DFT results

Compound; Space group; Functional; Result
orthorhombic ScMgNi; Cmcm, #63; r²SCAN; "shear modulus 28.8 GPa; Young modulus 75.2 GPa; Poisson's ratio (μ) 0.30; D_calc 3.81 g/cm³; bulk modulus 63.0 GPa; elastic anisotropy (universal index) 2.6"
tetragonal Ba8Bi5As; I-4, #82; r2SCAN+rVV10; "elastic constant C11 58.5 GPa; elastic constant C12 15.3 GPa; elastic constant C13 14.4 GPa; elastic constant C33 52.3 GPa; elastic constant C44 8.6 GPa; elastic constant C66 13.1 GPa"
Y3SnSe2; C2/c; r2SCAN+rVV10; calculated band-gap energy 0.00 eV
monoclinic Ag3UCl2F6; C2/m, #12; r2SCAN+U; "absolute local spin moment on U including SOC 0.82 Bohr magnetons; net spin moment μ_S from a spin-orbit calculation 0.94 μB per formula unit"
tetragonal Ba2NpMoO6; I4/m, #87; r2SCAN+U; separation of the two highest valence bands in the VBM spin channel 0.06 eV
tetragonal La2RhIr3Sb4; P-4m2, #115; r²SCAN; average volume per atom 21.9 A^3/atom
tetragonal CaSnO2S; P4mm, #99; r²SCAN; bulk elastic modulus 96 GPa
tetragonal Sc4RuGa3; P4/mmm, #123; r²SCAN; mean interband ε″ (800–2500 nm) 21